Calculated properties

Within HSE06+D3(BJ), N2Te3O2 (C2/c) is found to have a calculated bandgap energy of 0.00 eV.

LaAlTiO5 (lanthanum aluminum titanium oxide) (C2/c) was studied in GGA-PBEsol, where its calculated bandgap energy equals 3.47 eV.

SiH2Br2 (C2/c) was studied in HSE06+D3, where its calculated bandgap energy equals 6.14 eV.

Within LDA (VWN), CsRbLa2O4 (cesium rubidium lanthanum oxide) (P-6m2) is found to have a calculated bandgap energy of 3.00 eV.

Within HSE, Al2Bi2Se5 (aluminum bismuth selenide) (P-3m1) (cell parameters taken from In2Bi2Se5) is found to have a calculated bandgap energy of 0.00 eV.

Ti3Mo2C2N3 (R3m) (at 5 GPa) was studied in r²SCAN, where its calculated bandgap energy equals 0.00 eV.

rhodium diantimonide (RhSb2) (P21/c) (uniaxial strain ∥ [100]: -2.4%) was studied in HSE, where its calculated bandgap energy equals 0.16 eV.

Within HSE, SrCaPd2O6 (strontium calcium palladium oxide) (Amm2) is found to have a calculated bandgap energy of 2.23 eV.